| crystal | symmetry | case | method | remark | result |
|---|---|---|---|---|---|
| SnIn5AgCu | No. 99 | 1:1 superlattice | PBEsol | - | average DOS within approximately ±0.4 eV of the Fermi level 0.376 states/eV per atom |
| ordered TaSi0.75Ge0.25 | No. 47 | - | PBE | - | average DOS within approximately ±0.4 eV of the Fermi level 0.430 states/eV per atom |
| Pd2LaGe2 | No. 139 | - | PBE+SOC | - | average DOS within approximately ±0.4 eV of the Fermi level 0.577 states/eV per atom |
| PdPtTe2S2 | No. 6 | - | optB88-vdW | - | average DOS within approximately ±0.4 eV of the Fermi level 0.300 states/eV per atom |
| ordered Ta0.5Nb0.5C | No. 25 | - | PBE | - | average DOS within approximately ±0.4 eV of the Fermi level 0.756 states/eV per atom |
| rutile vanadium dioxide | - | - | LDA | - | average DOS within approximately ±0.4 eV of the Fermi level 0.572 states/eV per atom; electron spin polarization in an energy window around E_F 60.67 %; largest atomic spin magnetic moment 0.762 μB |
| IrCu | No. 123 | 3:3 superlattice | PBE | - | average DOS within approximately ±0.4 eV of the Fermi level 0.658 states/eV per atom; unscreened plasma energy averaged over polarisation directions 6.142 eV; intraband plasma frequency ω_p (E ∥ ab) 6.521 eV; intraband plasma frequency ω_p (E ∥ c) 5.304 eV; ⟨ρλ⟩ (orientational average) 8.065 10⁻¹⁶ Ω m²; product of resistivity and electron mean free path in the ab plane 7.112 10⁻¹⁶ Ω m² |
| Ti2NbVSi3Pd | No. 25 | 1:1 superlattice | optB86b-vdW | - | average DOS within approximately ±0.4 eV of the Fermi level 0.681 states/eV per atom |
| PdNiPt2Si2 | No. 115 | 1:1 superlattice | WC | - | average DOS within approximately ±0.4 eV of the Fermi level 0.423 states/eV per atom |
| In3Mg3SiGe | No. 1 | 2:2 superlattice | PBE | - | average DOS within approximately ±0.4 eV of the Fermi level 0.372 states/eV per atom |
| Zr2Hf2H7O | No. 35 | 1:1 superlattice | AM05 | doubtful | average DOS within approximately ±0.4 eV of the Fermi level 0.288 states/eV per atom |
| WN | P63/mmc | - | SCAN | - | average DOS within approximately ±0.4 eV of the Fermi level 0.405 states/eV per atom |
| Au2PtPd | No. 187 | 2:2 superlattice | AM05 | - | average DOS within approximately ±0.4 eV of the Fermi level 0.606 states/eV per atom |
| ordered Hf0.5Ti0.5NbCN | No. 156 | 1:1 superlattice | LDA | - | average DOS within approximately ±0.4 eV of the Fermi level 0.268 states/eV per atom |
| ZrSnS2Te2 | P3m1 | - | LDA | - | average DOS within approximately ±0.4 eV of the Fermi level 0.303 states/eV per atom |
| tantalum diarsenide | No. 139 | - | PBE | - | average DOS within approximately ±0.4 eV of the Fermi level 0.467 states/eV per atom |
| MoZrN2 | No. 187 | - | PW91 | - | average DOS within approximately ±0.4 eV of the Fermi level 0.436 states/eV per atom |
| HfZrC2 | P-6m2 | - | LDA | - | average DOS within approximately ±0.4 eV of the Fermi level 0.157 states/eV per atom |
| PtPdCoFeB4 | No. 6 | 1:1 superlattice | PBE | - | average DOS within approximately ±0.4 eV of the Fermi level 0.308 states/eV per atom |
| NbTiC | No. 156 | - | vdW-DF-cx | - | average DOS within approximately ±0.4 eV of the Fermi level 0.800 states/eV per atom |
| CoNi3Fe3Mn | No. 38 | 1:1 superlattice | PBEsol | - | average DOS within approximately ±0.4 eV of the Fermi level 1.178 states/eV per atom; electron spin polarization in an energy window around E_F -60.80 %; largest atomic spin magnetic moment 3.052 μB |
| AlCuPtAg | No. 123 | 1:1 superlattice | LDA | - | average DOS within approximately ±0.4 eV of the Fermi level 0.292 states/eV per atom |
| SnPdAgCu | No. 4 | 2:2 superlattice | LDA | - | average DOS within approximately ±0.4 eV of the Fermi level 0.349 states/eV per atom |
| Re2SSeTe2 | P3m1 | - | LDA | - | average DOS within approximately ±0.4 eV of the Fermi level 0.750 states/eV per atom |